coherently strained Al on Zr(0001) by r2SCAN+rVV10 → biaxial misfit strain relative to the film's own fcc (111) plane (tensile positive) 14.6 %
pseudomorphically strained Fe thin film on an adsorbate-free TiN(100) substrate by r2SCAN+rVV10 → epitaxial strain vs. relaxed bcc (100) of the film material (tension > 0) 4.6 %
coherently strained Re on Ir(100) by r2SCAN+rVV10 → biaxial misfit strain relative to fcc (100) at equal atomic volume (tensile positive) -1.2 %
coherent epitaxial Hf layer on a one-monolayer-thick WS₂ sheet by r2SCAN+rVV10 → film strain from lattice mismatch, own HCP (0001) reference (+ = tensile, − = compressive) -0.5 %
coherently strained Mo on Au(110) by r2SCAN+rVV10 → biaxial misfit strain relative to fcc (110) at equal atomic volume (tensile positive) 3.5 %
coherently strained Ru on Zn(0001) by r2SCAN+rVV10 → film strain from lattice mismatch, own HCP (0001) reference (+ = tensile, − = compressive) -3.8 %
coherently strained Zr on Hf(0001) by r2SCAN+rVV10 → film strain from lattice mismatch, own HCP (0001) reference (+ = tensile, − = compressive) -1.5 %
pseudomorphic Rh on bare TiN(100) by r2SCAN+rVV10 → biaxial misfit strain relative to the film's own fcc (100) plane (tensile positive) 11.5 %, coherency strain relative to bcc (100) with the same volume per atom (tensile positive) -0.7 %
pseudomorphic Rh on clean Ta-terminated θ-TaN(0001) by r2SCAN+rVV10 → biaxial misfit strain relative to the film's own fcc (111) plane (tensile positive) 9.4 %
coherently strained Ni on Cu(110) by r2SCAN+rVV10 → biaxial misfit strain relative to the film's own fcc (110) plane (tensile positive) 2.7 %
coherently strained Co on Rh(111) by r2SCAN+rVV10 → film strain from lattice mismatch, own HCP (0001) reference (+ = tensile, − = compressive) 8.7 %
coherently strained Ag on Re(0001) by r2SCAN+rVV10 → biaxial misfit strain relative to the film's own fcc (111) plane (tensile positive) -4.6 %
pseudomorphically strained Pt thin film on an adsorbate-free TaC(100) substrate by r2SCAN+rVV10 → biaxial misfit strain relative to the film's own fcc (100) plane (tensile positive) 13.4 %, coherency strain relative to bcc (100) with the same volume per atom (tensile positive) 1.1 %
coherently strained Ir on Al(110) by r2SCAN+rVV10 → biaxial misfit strain relative to the film's own fcc (110) plane (tensile positive) 4.1 %
coherently strained Au on Al(111) by r2SCAN+rVV10 → biaxial misfit strain relative to the film's own fcc (111) plane (tensile positive) -2.7 %
pseudomorphically strained Pt thin film on an adsorbate-free TiN(100) substrate by r2SCAN+rVV10 → biaxial misfit strain relative to the film's own fcc (100) plane (tensile positive) 7.6 %, coherency strain relative to bcc (100) with the same volume per atom (tensile positive) -4.1 %
coherently strained Ag on Nb(100) by r2SCAN+rVV10 → biaxial misfit strain relative to the film's own fcc (100) plane (tensile positive) 14.3 %, coherency strain relative to bcc (100) with the same volume per atom (tensile positive) 1.8 %
pseudomorphic Rh on Ir(100) by r2SCAN+rVV10 → biaxial misfit strain relative to the film's own fcc (100) plane (tensile positive) 1.2 %
coherently strained W on Pt(100) by r2SCAN+rVV10 → epitaxial strain vs. relaxed bcc (100) of the film material (tension > 0) -12.2 %, biaxial misfit strain relative to fcc (100) at equal atomic volume (tensile positive) -1.4 %
coherently strained Ti on Ir(111) by r2SCAN+rVV10 → film strain from lattice mismatch, own HCP (0001) reference (+ = tensile, − = compressive) -7.4 %
coherently strained Re on Pd(111) by r2SCAN+rVV10 → film strain from lattice mismatch, own HCP (0001) reference (+ = tensile, − = compressive) 0.0 %
pseudomorphic Re on monolayer MoS2 by r2SCAN+rVV10 → film strain from lattice mismatch, own HCP (0001) reference (+ = tensile, − = compressive) 15.3 %
coherently strained Cu on Pt(111) by r2SCAN+rVV10 → biaxial misfit strain relative to the film's own fcc (111) plane (tensile positive) 10.2 %
coherently strained Ru on V(100) by r2SCAN+rVV10 → coherency strain relative to bcc (100) with the same volume per atom (tensile positive) -0.6 %
coherently strained Zr on V(100) by r2SCAN+rVV10 → biaxial misfit strain relative to fcc (100) at equal atomic volume (tensile positive) -7.2 %
coherent epitaxial Ag layer on a one-monolayer-thick MoS₂ sheet by r2SCAN+rVV10 → biaxial misfit strain relative to the film's own fcc (111) plane (tensile positive) 10.0 %
coherently strained Cu on Co(0001) by r2SCAN+rVV10 → biaxial misfit strain relative to the film's own fcc (111) plane (tensile positive) -2.1 %
coherently strained Ru on Ni(110) by r2SCAN+rVV10 → biaxial misfit strain relative to fcc (110) at equal atomic volume (tensile positive) -8.1 %
coherently strained Mo on Pd(110) by r2SCAN+rVV10 → biaxial misfit strain relative to fcc (110) at equal atomic volume (tensile positive) -1.8 %
pseudomorphically strained Mo thin film on an adsorbate-free TiN(100) substrate by r2SCAN+rVV10 → epitaxial strain vs. relaxed bcc (100) of the film material (tension > 0) -5.0 %
pseudomorphic Pd on Ag(100) by r2SCAN+rVV10 → biaxial misfit strain relative to the film's own fcc (100) plane (tensile positive) 4.8 %
pseudomorphically strained W thin film on an adsorbate-free TiC(100) substrate by r2SCAN+rVV10 → epitaxial strain vs. relaxed bcc (100) of the film material (tension > 0) -3.4 %